Calculated properties

[r2SCAN on HSE06 geometries] monoclinic InGaZnO4 (indium gallium zinc oxide) in P2/m, No. 10, V(O)–Zn(Ga) center, Ga and Zn ordered in rows, charge 0, spin 1/2, on the O site with 2 Ga and 2 Zn at a mean 1.99 Å, about Cs symmetry, nucleus: In with 6 O at 2.15 to 2.21 Å, 3.57 Å from the atom with the most spin, mean of 2 alike (remark: this charge is never the stable one; the isotropic part lacks core polarization): ¹¹⁵In isotropic hyperfine constant = 72.3 MHz, ¹¹⁵In dipolar hyperfine coupling T (A∥ = A_iso + 2T) = 0.96 MHz